Calculated properties

When a crystalline Hf3ZrN4 gate on a-ZrO2, with 2 O/nm² at the interface is calculated with DFT (r2SCAN) (remark: a learned potential made the glass; this method failed its lab check), the effective gate work function φm,eff is 3.668 eV.

We ran hybrid DFT (HSE06) on AlInAs2(100) [zincblende (110)]/AlInP2(100) [zincblende (110)] (remark: not checked against measurements) and found that its valence band discontinuity ΔEv (positive if higher in AlInAs2) is 0.56 eV and its conduction band discontinuity ΔEc (positive if higher in AlInAs2) is -0.22 eV.

When CuAl(001) on cubic TaN(100) is calculated with r2SCAN+rVV10, the W_sep is 1.95 J/m², the minimum atom–atom distance between film and substrate is 2.00 Å and the work function of CuAl minus that of TaN is 0.98 eV.

When InGa3N4(010) [wurtzite (11-20)] on Ba2HfS4(001) is calculated with r2SCAN+rVV10, the W_sep is 0.75 J/m², the minimum atom–atom distance between film and substrate is 2.44 Å and the interfacial dipole energy is 1.24 eV.

When NbO on a CdZnTe2(001) substrate is calculated with r2SCAN with HSE06 band edges (remark: this method failed its lab check), the electron injection barrier is 0.97 eV and the hole injection barrier is 0.51 eV.

We ran DFT (r2SCAN) on Pd2B on diamond(110) and found that its specific interface energy γi is 4.41 J/m².

When LaSF(001)/MgAl2O4(100) is calculated with r2SCAN+rVV10 with HSE06 band edges, the valence band discontinuity ΔEv (positive if higher in LaSF) is 1.54 eV and the conduction band discontinuity ΔEc (positive if higher in LaSF) is -3.38 eV.

We ran dielectric-dependent PBE0 on a-Si0.8Sn0.2O2 on top of 4H-SiC (remark: a learned potential made the glass) and found that its computed gate dielectric bandgap is 7.338 eV.